{"formula": "Co4Cu", "sg": "I4/m", "case": "(101) face, thickness t = 8.9 Å", "xc": "MEAM (force field)", "γ_surf [J/m2]": 2.05}
{"formula": "Ga3RhSc3Si2", "sg": "P-62m", "case": "(10-10) face, thickness t = 11.3 Å", "xc": "r2SCAN", "γ_surf [J/m2]": 1.39}
{"formula": "Nb2MoGa2", "sg": "P4/mbm", "case": "(100) surface, 10.1 Å film", "xc": "PBEsol", "γ_surf [J/m2]": 2.63}
{"formula": "In3RhSc3Sn2", "sg": "P-62m", "case": "(10-10) face, thickness t = 6.3 Å", "xc": "r2SCAN", "γ_surf [J/m2]": 0.86}